a-InGaZnO (In:Ga:Zn = 3:1:1), In atom (neighbours O at 2.04, 2.08, 2.15, 2.32 and 2.37 Å; nearest metal Zn at 3.09 Å; 2.16 Å from the defect) at an O vacancy (charge +2; the missing O was bonded to 4 In; nearest metals In at 2.2 Å, In at 2.4 Å, In at 2.5 Å, In at 2.8 Å and Zn at 3.3 Å) by DFT-r2SCAN (remark: not checked against measurements; a learned potential made the glass; includes a lasting rearrangement of the glass; without the cell's charged background, about 0.2 eV higher per unit of positive charge; with the core hole its sign may differ) -> initial-state In 1s binding-energy shift (relative to its element's mean in the defect-free film) 0.36 eV, initial-state In 1s binding-energy shift (relative to the same atom without the defect) 0.28 eV
a-InGaZnO (In:Ga:Zn = 2:3:1), In atom (bonded to 6 O; 2.58 Å from the defect) at an O vacancy (charge +2; the missing O was bonded to 1 In and 2 Ga; nearest metals Ga at 2.3 Å, Ga at 2.4 Å, In at 2.6 Å, Zn at 2.8 Å and Ga at 3.1 Å) by DFT-r2SCAN (remark: not checked against measurements; a learned potential made the glass; includes a lasting rearrangement of the glass; without the cell's charged background, about 0.2 eV higher per unit of positive charge; with the core hole its sign may differ) -> initial-state In 1s binding-energy shift (relative to its element's mean in the defect-free film) 0.23 eV, initial-state In 1s binding-energy shift (relative to the same atom without the defect) 0.21 eV
amorphous In-Zn oxide (In:Zn = 5:1), In atom (bonded to 6 O; 3.46 Å from the defect) at an O vacancy with one H 2.3 Å away (charge -1; as H on metal; the missing O was bonded to 1 In and 2 Zn; the metals nearest to the vacant site are Zn at 1.5 Å, Zn at 1.6 Å, In at 1.8 Å, In at 3.0 Å and In at 3.7 Å) by DFT-r2SCAN (remark: not checked against measurements; a learned potential made the glass; it may ionize in a larger cell; metals trap two of the electrons, and in HSE06 such forms are almost never as stable as charge +1; without the cell's charged background, about 0.2 eV higher per unit of positive charge; with the core hole its sign may differ) -> initial-state In 1s binding-energy shift (relative to its element's mean in the defect-free film) -0.26 eV, initial-state In 1s binding-energy shift (relative to the same atom without the defect) -0.06 eV
a-InGaZnO4 (low density, 5.53 g/cc), In atom (bonded to 5 O; 2.53 Å from the defect) at interstitial H (charge +1; as a hydroxyl; nearest metals In at 2.5 Å, In at 2.6 Å, Ga at 2.9 Å, In at 3.2 Å and In at 3.5 Å) by DFT-r2SCAN (remark: not checked against measurements; a learned potential made the glass; without the cell's charged background, about 0.2 eV higher per unit of positive charge; with the core hole its sign may differ) -> initial-state In 1s binding-energy shift (relative to its element's mean in the defect-free film) -0.12 eV, initial-state In 1s binding-energy shift (relative to the same atom without the defect) 0.32 eV
a-InGaZnO (In:Ga:Zn = 5:1:3), In atom (bonded to 5 O; 2.56 Å from the defect) at interstitial H (charge +1; as a hydroxyl; nearest metals In at 2.5 Å, In at 2.6 Å, Zn at 2.6 Å, In at 2.7 Å and Zn at 2.7 Å) by DFT-r2SCAN (remark: not checked against measurements; a learned potential made the glass; without the cell's charged background, about 0.2 eV higher per unit of positive charge; with the core hole its sign may differ) -> initial-state In 1s binding-energy shift (relative to its element's mean in the defect-free film) 0.11 eV, initial-state In 1s binding-energy shift (relative to the same atom without the defect) 0.03 eV
amorphous In-Zn-O with In:Zn = 2:1, In atom (neighbours O at 2.07, 2.16, 2.18, 2.20, 2.27 and 2.45 Å; nearest metal In at 3.12 Å), quenched structure 3, no defects by DFT-r2SCAN (remark: not checked against measurements; a learned potential made the glass) -> initial-state In 1s binding-energy shift (relative to its element's mean in the defect-free film) -0.30 eV
a-InGaZnO (In:Ga:Zn = 2:1:1), In atom (bonded to 5 O; 2.69 Å from the defect) at interstitial H (charge +1; as a hydroxyl; nearest metals Zn at 2.6 Å, In at 2.7 Å, In at 3.0 Å, In at 3.0 Å and In at 3.0 Å) by DFT-r2SCAN (remark: not checked against measurements; a learned potential made the glass; includes a lasting rearrangement of the glass; without the cell's charged background, about 0.2 eV higher per unit of positive charge; with the core hole its sign may differ) -> initial-state In 1s binding-energy shift (relative to its element's mean in the defect-free film) 0.03 eV, initial-state In 1s binding-energy shift (relative to the same atom without the defect) -0.31 eV
amorphous In-Ga-O with In:Ga = 2:1, In atom (with a share of the trapped electrons; neighbours O at 2.05, 2.13, 2.14 and 2.35 Å; nearest metal Ga at 3.27 Å; 1.92 Å from the defect) at an O vacancy (charge 0; the missing O was bonded to 2 In and 1 Ga; nearest metals In at 1.9 Å, In at 2.1 Å, Ga at 2.2 Å, In at 3.6 Å and In at 3.6 Å) by DFT-r2SCAN (remark: not checked against measurements; a learned potential made the glass; it may ionize in a larger cell; with the core hole its sign may differ) -> initial-state In 1s binding-energy shift (relative to its element's mean in the defect-free film) 0.01 eV, initial-state In 1s binding-energy shift (relative to the same atom without the defect) 0.41 eV
a-InGaZnO (In:Ga:Zn = 5:1:6), In atom (bonded to 6 O; 2.78 Å from the defect) at interstitial H (charge +1; as a hydroxyl; nearest metals In at 2.6 Å, Zn at 2.7 Å, In at 2.8 Å, In at 2.8 Å and Ga at 2.9 Å) by DFT-r2SCAN (remark: not checked against measurements; a learned potential made the glass; without the cell's charged background, about 0.2 eV higher per unit of positive charge; with the core hole its sign may differ) -> initial-state In 1s binding-energy shift (relative to its element's mean in the defect-free film) -0.06 eV, initial-state In 1s binding-energy shift (relative to the same atom without the defect) 0.08 eV
In2O3 (amorphous), In atom (neighbours O at 2.13, 2.13, 2.18, 2.26, 2.32 and 2.32 Å; nearest metal In at 3.17 Å; 3.32 Å from the defect) at an O vacancy (charge +2; the missing O was bonded to 4 In; nearest metals In at 2.1 Å, In at 2.3 Å, In at 2.6 Å, In at 2.7 Å and In at 3.3 Å) by DFT-r2SCAN (remark: not checked against measurements; a learned potential made the glass; without the cell's charged background, about 0.2 eV higher per unit of positive charge; with the core hole its sign may differ) -> initial-state In 1s binding-energy shift (relative to its element's mean in the defect-free film) 0.45 eV, initial-state In 1s binding-energy shift (relative to the same atom without the defect) 0.64 eV
amorphous In-Ga oxide (In:Ga = 1:1), In atom (bonded to 4 O; 2.59 Å from the defect) at interstitial H (charge -1; as a hydroxyl; nearest metals Ga at 2.3 Å, In at 2.6 Å, In at 2.7 Å, Ga at 2.7 Å and Ga at 2.7 Å) by DFT-r2SCAN (remark: not checked against measurements; a learned potential made the glass; metals trap two of the electrons, and in HSE06 such forms are almost never as stable as charge +1; includes a lasting rearrangement of the glass; without the cell's charged background, about 0.2 eV higher per unit of positive charge; with the core hole its sign may differ) -> initial-state In 1s binding-energy shift (relative to its element's mean in the defect-free film) -0.11 eV, initial-state In 1s binding-energy shift (relative to the same atom without the defect) -0.18 eV
amorphous In-Ga oxide (In:Ga = 3:1), In atom (neighbours O at 2.01, 2.04, 2.05, 2.23 and 2.43 Å; nearest metal Ga at 3.28 Å; 2.23 Å from the defect) at an O vacancy (charge +2; the missing O was bonded to 3 In and 1 Ga; nearest metals In at 1.9 Å, In at 2.2 Å, Ga at 2.4 Å, In at 2.6 Å and In at 3.3 Å) by DFT-r2SCAN (remark: not checked against measurements; a learned potential made the glass; without the cell's charged background, about 0.2 eV higher per unit of positive charge; with the core hole its sign may differ) -> initial-state In 1s binding-energy shift (relative to its element's mean in the defect-free film) 0.50 eV, initial-state In 1s binding-energy shift (relative to the same atom without the defect) 0.83 eV